trigonal Zn4HgTe5 (space group P3m1) / HSE / theoretical direct gap E_g,dir 1.172 eV